Calculated properties

* substrate-free HfO2 film 6 cation layers thick, cut parallel to the (-111) plane of the monoclinic P21/c crystal, 2 H2O adsorbed on each surface per 44 Å² cell: one-shot HSE06 on r²SCAN+rVV10 orbitals and geometries (remark: the same calculation in r2SCAN+rVV10 missed its lab check) surface energy γ (mean of both faces, relative to the crystal and free H2O at 0 K) 0.23 J m-2, average adsorption energy E_ads per H2O molecule, referenced to the clean slab (negative if favourable) -1.228 eV
* GaAlAs2 (P-4m2) with S on 3.12% of the As sites (6.8×10²⁰ cm⁻³), ordered alloy, periodic array of neutral dopants, at the undoped r2SCAN lattice, no spin-orbit coupling: r2SCAN (remark: not checked against measurements) E_F − E_C (rigid-band approximation, undoped host at the same electron concentration) 0.440 eV, electronic density of states at E_F from the undoped band structure, rigidly filled with the same number of conduction electrons 5e+21 per eV per cm³
* amorphous oxide of In and Ga in the atomic ratio 2:1, O atom (neighbours Ga at 1.87 Å (which has 4 O), Ga at 1.91 Å (4 O), In at 2.33 Å (6 O), In at 2.37 Å (7 O); 3.96 Å from the defect) at an O vacancy (charge 0; the missing O was bonded to 3 In and 1 Ga; nearest metals In at 2.0 Å, In at 2.1 Å, In at 2.1 Å, Ga at 2.3 Å and Ga at 4.0 Å): LAK with a full core hole on r²SCAN geometries (remark: such values missed their lab check; a learned potential made the glass; it may ionize in a larger cell) oxygen K-edge absorption threshold shift ΔE relative to the same atom in the absence of the defect 0.46 eV, O K-edge absorption centroid shift relative to the same atom without the defect 0.17 eV
* decomposition of Mo(CH3NCH2)* to Mo* + CH3NCH2* on Si-terminated Mo3Si(110) pre-dosed with 17.7 Si per nm², slab cell with a surface area of 1.35 nm²: r²SCAN+rVV10//rev-vdW-DF2 (remark: this method puts whole depositions too far uphill; the surface itself rearranges; an adsorbed state may be short-lived; the search may have missed a lower arrangement of the layer) reaction energy for separately adsorbed reactants and products -0.20 eV
* α-cristobalite SiO2(101) with a single-silanol density of 4.9 nm⁻², band of the antisymmetric N-C stretch of CH3 bonded to N (mixed with the rock of CH3 bonded to C; 2 modes per cell) at the reacting site after the step O-H* + Mo(NtBu)2(NMe2)2 → O-Mo(NtBu)2(NMe2)* + HNMe2, 1.6 nm² per periodic cell: rev-vdW-DF2 (remark: such values missed their lab check in r2SCAN+rVV10; the product may have lower forms) harmonic freq. (intensity-weighted avg.) 1146 cm-1
* amorphous In-Ga oxide (In:Ga = 1:1), In atom (bonded to 5 O; 2.93 Å from the defect) at an O vacancy (charge +2; the missing O was bonded to 3 In; nearest metals In at 2.7 Å, In at 2.7 Å, Ga at 2.8 Å, In at 2.9 Å and In at 3.2 Å): r2SCAN (remark: not checked against measurements; a learned potential made the glass; without the cell's charged background, about 0.2 eV higher per unit of positive charge; with the core hole its sign may differ) initial-state contribution to the In 1s binding energy shift from the average over In atoms in the defect-free film -0.16 eV, change in the atom's initial-state In 1s binding energy on introducing the defect 0.17 eV
* bare GaP (110) surface, reaction Te(C2H5)2(g) → TeC2H5* + C2H5* (dissociative adsorption; TeC2H5 goes to the Ga atom and C2H5 to the P atom) at two bonded surface atoms (bare Ga and bare P), A_cell = 1.25 nm²: transition-state theory on RPBE//r²SCAN+rVV10 (remark: r2SCAN+rVV10 missed its lab check on barriers) log10 of the rate constant (s⁻¹) for reaction from the adsorbed state at 400 °C 1.0, log10 of the rate constant (s⁻¹) for reaction from the adsorbed state at 550 °C 3.4, log10 of the rate constant (s⁻¹) for reaction from the adsorbed state at 700 °C 5.0
* SiO2 on Si(001), added Sb atom (bonded to 3 Si at 2.57 to 2.63 Å; 0.3 Å into the Si from the interface) at a Si dangling bond (backed by three Si, a model of the Pb1 centre) with Sb in place of the Si (charge 0; 0.3 Å into the Si from the interface) in a stack: HSE06 ΔSCF (remark: atoms' shifts narrowly missed their lab check; one small model of the interface) difference of the Sb 3d binding energy from that of gaseous SbH3 (the solid's counted from the valence band maximum of Si, and the gas's from the vacuum level) -8.07 eV
* a-InGaZnO (In:Ga:Zn = 1:2:1), O atom (bonded to 1 In, 1 Ga and 2 Zn; 3.23 Å from the defect) at an O vacancy holding one H (charge -1; as H on metal; the missing O was bonded to 1 In and 2 Zn; nearest metals Zn at 1.7 Å, Zn at 1.9 Å, In at 2.3 Å, Ga at 3.3 Å and Ga at 3.7 Å): HSE06 on r²SCAN geometries (remark: such values missed their lab check; a learned potential made the glass; metals trap two of the electrons, and in HSE06 such forms are almost never as stable as charge +1) C_Q (e²qQ/h) of ¹⁷O -0.93 MHz
* an extra Si atom in amorphous Ta4N5, relaxed from the largest voids, mean over sites: RPBE on r²SCAN geometries (remark: the same calculation in r2SCAN missed its lab check; a learned potential made the glass; single hops understate the barrier to diffusion) activation energy of the lowest-barrier elementary jump 1.07 eV
* low-density a-InGaZnO4 (ρ = 5.24 g/cm³), O atom (bonded to 2 In and 2 Zn; 3.21 Å from the defect) at an O vacancy holding one H (charge -1; as H on metal; the missing O was bonded to 2 In and 1 Zn; nearest metals In at 1.5 Å, In at 1.8 Å, Zn at 2.1 Å, Ga at 3.3 Å and Zn at 3.5 Å): HSE06 on r²SCAN geometries (remark: such values missed their lab check; a learned potential made the glass; it may ionize in a larger cell; metals trap two of the electrons, and in HSE06 such forms are almost never as stable as charge +1) C_Q (e²qQ/h) of ¹⁷O -4.11 MHz
* CH3CH2CH3* → CH3CH2CH2* + H* step on the (001) face of Al/Cu-terminated η2-CuAl, indexed with b < c < a: rev-vdW-DF2 (remark: not checked against measurements) reaction energy for separately adsorbed reactants and products -0.05 eV